DFT results

crystal; system; functional; min. Ru-C distance (centre to ligand) [Å]; center-to-ligand d_max(Ru–C) [Å]; smallest C–Ru–C valence angle [degrees]; largest carbon–ruthenium–carbon bond angle [degrees]; smallest C-Ru-vtms angle [degrees]; largest C-Ru-vtms angle [degrees]
gaseous Ru(vtms)(CO)4⁺; doublet, cation of: tetracarbonyl(vinyltrimethylsilane)ruthenium; ωB97X-D3(BJ); 1.939; 2.463; 89; 174; 89; 162